DFT results

We ran HSE on Ir substituting for Ta in Ta2AlC MAX phase [P63/mmc] (1 in 16) and found that its density of states N(E) averaged over approximately E$_{F}$ ± 0.4 eV is 0.273 states/eV per atom.
When a neutral Zr antisite on the Pb site (ZrPb) in Zr$_{2}$PbC [P6$_{3}$/mmc] (supercell size: 32 atoms) is calculated with r²SCAN, the density of states N(E) averaged over approximately E$_{F}$ ± 0.4 eV is 0.481 states/eV per atom.
When YAu3 [Pmmn] is calculated with GGA-PBEsol, the density of states N(E) averaged over approximately E$_{F}$ ± 0.4 eV is 0.354 states/eV per atom.
We ran TASK on the neutral N interstitial (N$_{i}$) in Sr$_{8}$PtBi$_{5}$ [I-4] (supercell size: 28 atoms) and found that its density of states N(E) averaged over approximately E$_{F}$ ± 0.4 eV is 0.150 states/eV per atom.
We ran HSE on Nb$_{5}$TiC$_{6}$ [C2/m] and found that its density of states N(E) averaged over approximately E$_{F}$ ± 0.4 eV is 0.284 states/eV per atom.
When the neutral H interstitial (H$_{i}$) in ScZr$_{4}$N [P-1] (supercell size: 36 atoms) is calculated with HSE12s, the density of states N(E) averaged over approximately E$_{F}$ ± 0.4 eV is 0.650 states/eV per atom.
When Be8Hf3Zr [Fmmm] is calculated with OFR2, the density of states N(E) averaged over approximately E$_{F}$ ± 0.4 eV is 0.588 states/eV per atom.
When Sn substituting for Si in CoNi3Si8 [Fmmm] (1 in 16) is calculated with GGA-PBEsol, the density of states N(E) averaged over approximately E$_{F}$ ± 0.4 eV is 0.216 states/eV per atom.
We ran r2SCAN+SOC on platinum and found that its density of states N(E) averaged over approximately E$_{F}$ ± 0.4 eV is 1.369 states/eV per atom.
We ran HISS on La$_{2}$PdCu$_{3}$As$_{4}$ [P-4m2] and found that its density of states N(E) averaged over approximately E$_{F}$ ± 0.4 eV is 0.225 states/eV per atom.
We ran GGA-PBEsol on a neutral Sm vacancy in SmCoSi3 [Fmm2] (30-atom cell) and found that its density of states N(E) averaged over approximately E$_{F}$ ± 0.4 eV is 1.435 states/eV per atom, its electron spin polarization in an energy window around E$_{F}$ is 13.83 %, its net spin magnetisation per cell is 5.391 μB and its largest on-site spin moment is 5.421 μB.
We ran r2SCAN+SOC on Ti substituting for Zr in HfZrIr4Zn2 [P4/mmm] (1 in 4) (remark: doubtful) and found that its density of states N(E) averaged over approximately E$_{F}$ ± 0.4 eV is 0.178 states/eV per atom.